Calculated properties

non-crystalline As2Se3, one HF molecule, at the bottleneck of one simulation cell, centered 2.54 Å from the nearest atom of the unperturbed glass, shortest guest–host contact H···Se 2.44 Å; transition-state theory on r2SCAN+rVV10 (remark: not checked against measurements; a learned potential made the glass; may hold only below about 10^3 Pa; uncertain by an order of magnitude or more; a real film may be far more permeable); log10 of the permeability in mol/(m s Pa) (that cell's, dilute gas, 25 °C) -15.2
SiOₓ (amorphous, x = 1.5, cell formula Si44O66), one HF molecule, at one cell's bottleneck, in a ring of 7 Si and 7 O atoms, centred 2.33 Å from the nearest atom of the undisturbed glass, closest contact H to O 1.53 Å; transition-state theory on r2SCAN+rVV10 (remark: not checked against measurements; the glass is a bond-switching model; may hold only below about 10^2 Pa; uncertain by an order of magnitude or more; a real film may be far more permeable); log10 of the permeability in mol/(m s Pa) (that cell's, dilute gas, 25 °C) -17.1
B-doped silica glass with B/Si = 4/15 (simulated as Si30B8O72), one NH3 molecule, at one cell's bottleneck, in a ring of 7 Si and 7 O atoms, centred 1.27 Å from the nearest atom of the undisturbed glass, closest contact H to O 1.86 Å; transition-state theory on r2SCAN+rVV10 (remark: not checked against measurements; the glass is a bond-switching model; may hold only below about 10^-2 Pa; a lower path may be missing; uncertain by an order of magnitude or more; a real film may be far more permeable); log10 of the permeability in mol/(m s Pa) (that cell's, dilute gas, 25 °C) -28.6
amorphous SiBCN with 8 at.% H (Si28B24N54C8H10 model), one NO molecule; transition-state theory on r2SCAN+rVV10 (remark: not checked against measurements; the glass is a bond-switching model; the search can miss sites where the gas takes an electron or reacts; may hold only below about 10^4 Pa; for the intact gas, which may also react with the glass; may be too low, as a cell with no path isn't counted; uncertain by an order of magnitude or more; a real film may be far more permeable; in some cells what the saddle joins is unconfirmed, or the barrier is only a lower bound for its path, or the top is approximate, as no saddle converged); log10 of the permeability in mol/(m s Pa) (dilute gas, 25 °C, median over 4 cells) -28.5
H12Si108 model of a-Si:H with 10% H, one Xe atom; transition-state theory on rev-vdW-DF2 on r2SCAN+rVV10 geometries (remark: not checked against measurements; a learned potential made the glass; uncertain by an order of magnitude or more; a real film may be far more permeable; in some cells what the saddle joins is unconfirmed, or the barrier is only a lower bound for its path, or another electronic state may be lower, or a lower path may be missing, or one of the path's saddles is unconfirmed, so the barrier may be too low); log10 of the permeability in mol/(m s Pa) (dilute gas, 25 °C, median over 5 cells) -111.7; log10 of the permeability in mol/(m s Pa) (dilute gas, 200 °C, median over 5 cells) -75.8; log10 of the permeability in mol/(m s Pa) (dilute gas, 400 °C, median over 5 cells) -57.7
SiOₓ (amorphous, x = 1.75, cell formula Si40O70), one triplet O2 molecule, at one cell's bottleneck, in a ring of 7 Si and 7 O atoms, centred 1.99 Å from the nearest atom of the undisturbed glass, closest contact O to O 2.49 Å; transition-state theory on r2SCAN+rVV10 (remark: not checked against measurements; the glass is a bond-switching model; the search can miss sites where the gas takes an electron or reacts; may hold only below about 10^5 Pa; uncertain by an order of magnitude or more; a real film may be far more permeable); log10 of the permeability in mol/(m s Pa) (that cell's, dilute gas, 25 °C) -27.8
amorphous SnO2, one triplet O2 molecule, at one cell's bottleneck, in a ring of 5 Sn and 5 O atoms, centred 1.64 Å from the nearest atom of the undisturbed glass, closest contact O to O 2.04 Å; transition-state theory on r2SCAN+rVV10 (remark: not checked against measurements; a learned potential made the glass; the search can miss sites where the gas takes an electron or reacts; the gas is partly an ion, which semilocal DFT favours; some of the gas's spin passes to the glass; a lower path may be missing; uncertain by an order of magnitude or more; a real film may be far more permeable); log10 of the permeability in mol/(m s Pa) (that cell's, dilute gas, 25 °C) -78.9; log10 of the permeability in mol/(m s Pa) (that cell's, dilute gas, 200 °C) -55.7; log10 of the permeability in mol/(m s Pa) (that cell's, dilute gas, 400 °C) -43.9
non-crystalline SiO2 with 1 mol of OH per 6 mol of Si (simulation cell Si36O75H6), one NO molecule, at one cell's bottleneck, in a ring of 10 Si and 10 O atoms, centred 2.34 Å from the nearest atom of the undisturbed glass, closest contact N to O 2.51 Å; transition-state theory on r2SCAN+rVV10 (remark: not checked against measurements; the glass is a bond-switching model; the search can miss sites where the gas takes an electron or reacts; uncertain by an order of magnitude or more; a real film may be far more permeable); log10 of the permeability in mol/(m s Pa) (that cell's, dilute gas, 25 °C) -19.0; log10 of the permeability in mol/(m s Pa) (that cell's, dilute gas, 200 °C) -17.5; log10 of the permeability in mol/(m s Pa) (that cell's, dilute gas, 400 °C) -16.7